Calculated properties

PW6B95-D3(BJ)//ωB97X-D3(BJ) predicts that Ta(CH3O)3(NH2)2 + NH3 → Ta(CH3O)2(NH2)3 + CH3OH (gas-phase protonolysis) (remark: the same calculation in ωB97M-V missed its lab check on transition metals' reaction enthalpies) has a reaction enthalpy ΔH_r (298 K) of 57.3 kJ/mol.